otherwise Cl-covered Si(001) with a (2×1) reconstruction, reaction SiH4(g) → SiH3* + H* (dissociative adsorption) at the two atoms of one dimer (bare Si and bare Si), A = 2.36 nm² per surface cell | transition-state theory on HSE06-D3(BJ)//r2SCAN+rVV10 with a CCSD(T) cluster correction (remark: r2SCAN+rVV10 missed its lab check on barriers) | log10 of the rate of crossing the barrier in s⁻¹ (from the gas at 1 Torr, per free site, 400 °C) 3.4 | log10 of the rate of crossing the barrier in s⁻¹ (from the gas at 1 Torr, per free site, 600 °C) 3.3 | log10 of the rate of crossing the barrier in s⁻¹ (from the gas at 1 Torr, per free site, 800 °C) 3.3 | log10 of the rate of crossing the barrier in s⁻¹ (from the gas at 1 Torr, per free site, 1000 °C) 3.3 | log10 of the rate constant of crossing the barrier in s⁻¹ (from the adsorbed state, 400 °C) 9.7 | log10 of the rate constant of crossing the barrier in s⁻¹ (from the adsorbed state, 600 °C) 10.3
a-SiO2 with 4.1 surface OH sites per nm², etch step (*O)3SiF + CH2F2(g) → (*O)2SiF2 + *OCH2F (CH2F2 breaking the Si-O back bond), Si site with initial bond lengths Si-F 1.58 Å and Si-O 1.60, 1.61, 1.63 Å, breaking the 1.63 Å bond, 1.45 nm² cell | transition-state theory on HSE06-D3(BJ)//r2SCAN+rVV10 (remark: r2SCAN+rVV10 missed its lab check on barriers; a lower path may exist; one patch of a glass that a learned potential made; one site of one small amorphous model; the reference surface relaxed to a lower form; the surface is metastable, as it has a lower form) | log10 of the rate of crossing the barrier in s⁻¹ (from the gas at 1 Torr, per free site, 25 °C) -39.2 | log10 of the rate of crossing the barrier in s⁻¹ (from the gas at 1 Torr, per free site, 250 °C) -21.5 | log10 of the rate of crossing the barrier in s⁻¹ (from the gas at 1 Torr, per free site, 600 °C) -11.8 | log10 of the rate constant of crossing the barrier in s⁻¹ (from the adsorbed state, 25 °C) -34.1 | log10 of the rate constant of crossing the barrier in s⁻¹ (from the adsorbed state, 250 °C) -14.3 | log10 of the rate constant of crossing the barrier in s⁻¹ (from the adsorbed state, 600 °C) -3.7
H-covered Si(001)-2×1, with one Ge atom just under the site, reaction Si2H6(g) + H* → SiH3* + SiH4(g) (exchange with a surface group; the molecule's Si atom gives one of its own H atoms to the leaving group, and takes the surface's) at a surface Si atom, 2.36 nm² cell | transition-state theory on r2SCAN+rVV10 (remark: not checked against measurements) | log10 of the rate of crossing the barrier in s⁻¹ (from the gas at 1 Torr, per free site, 400 °C) -9.4 | log10 of the rate of crossing the barrier in s⁻¹ (from the gas at 1 Torr, per free site, 600 °C) -6.6 | log10 of the rate of crossing the barrier in s⁻¹ (from the gas at 1 Torr, per free site, 800 °C) -4.9 | log10 of the rate of crossing the barrier in s⁻¹ (from the gas at 1 Torr, per free site, 1000 °C) -3.6 | log10 of the rate constant of crossing the barrier in s⁻¹ (from the adsorbed state, 400 °C) -1.1 | log10 of the rate constant of crossing the barrier in s⁻¹ (from the adsorbed state, 600 °C) 2.1